First-principles data

| Compound | Case | Functional | Remark | Result |
|---|---|---|---|---|
| the gas-phase dissociation GaHMe2 → GaHMe + CH3 | - | ωB97M-V//ωB97X-D3(BJ) | not checked against measurements | bond cleavage energy at 0 K 3.23 eV |
| gas-phase reaction ZrH4 + NH3 → ZrH3(NH2) + H2 | - | ωB97M-V//PBE0-D3(BJ) | not checked against measurements; the reactants first form a complex; the barrier from the reactants' complex may be much higher | ΔH‡ (298 K), one step, relative to separated reactants -21.4 kJ mol⁻¹; activation Gibbs energy ΔG‡ at 298 K and 1 bar for a single step, with separated reactants as the zero of energy 14 kJ mol⁻¹; activation Gibbs energy ΔG‡ at 500 K and 1 bar for a single step, with separated reactants as the zero of energy 39 kJ mol⁻¹; activation Gibbs energy ΔG‡ at 700 K and 1 bar for a single step, with separated reactants as the zero of energy 63 kJ mol⁻¹ |
| isolated system of one neutral technetium atom and one neutral rhodium atom | Φ = V/V<sub>C</sub>, with V<sub>C</sub> the bare-nucleus Coulomb repulsion, lowest electronic state found | scalar-relativistic r²SCAN | not checked against measurements; r2SCAN's free Tc atom has a configuration that isn't the lowest in CCSD(T) | screening function at an interatomic distance of 1.6 Å 0.000293; screening function at an interatomic distance of 1.8 Å -3.34e-05; screening function at an interatomic distance of 2 Å -0.000190 |
| amorphous InGaZnO4 | O atom (bonded to 3 In and 1 Zn; 3.75 Å from the defect) at interstitial H (charge -1; as H on metal; nearest metals In at 1.8 Å, In at 2.0 Å, Ga at 2.7 Å, Zn at 2.7 Å and Zn at 3.0 Å) | LAK on r²SCAN geometries | such values missed their lab check; a learned potential made the glass; usually not the lowest form at this charge; includes a lasting rearrangement of the glass | C_Q (e²qQ/h) of ¹⁷O -1.68 MHz |
| isolated system of one neutral lithium atom and one neutral cesium atom | Φ = V/V<sub>C</sub>, with V<sub>C</sub> the bare-nucleus Coulomb repulsion, lowest electronic state found | scalar-relativistic r²SCAN | not checked against measurements | screening function at an interatomic distance of 0.35 Å 0.142; screening function at an interatomic distance of 0.4 Å 0.118; screening function at an interatomic distance of 0.45 Å 0.0996; screening function at an interatomic distance of 0.5 Å 0.0848; screening function at an interatomic distance of 0.6 Å 0.0618; screening function at an interatomic distance of 0.7 Å 0.0452 |
| fcc-Ir(111)/rs-TiN(001)/fcc-Ir(111) with a 2-atomic-layer TiN film | bottom-up layer order, 16:11:16 surface meshes in the common cell, largest strain 2.4%, in-plane misorientation of close-packed rows 4° between layers 1 and 2 and 4° between layers 2 and 3, twinned electrodes | r2SCAN | an idealized interface | net Bader charge per unit area of the lower Ir -2.9 e/nm²; Bader charge transfer per unit area, TiN (positive when the TiN donates electrons) 6.3 e/nm²; net charge per unit area of the top Ir from Bader analysis -3.4 e/nm² |
| wurtzite ZnO with 2.08% of the anions replaced by Se | fully relaxed Zn<sub>48</sub>O<sub>47</sub>Se supercell | LDA | the same calculation in HSE06 missed its lab check | computed energy gap (counting any defect levels) 0.66 eV |
| fluorosilicate glass (SiOF) with 7% F (modelled as Si36F8O68) | one Kr atom, at one cell's lowest site, centred 3.3 Å from the nearest atom of the undisturbed glass, closest contact Kr to F 3.32 Å | PBE0-D3(BJ) on r²SCAN+rVV10 geometries | not checked against measurements; the glass is a bond-switching model | dissolution energy (referenced to the free gas, negative if favorable) -0.29 eV |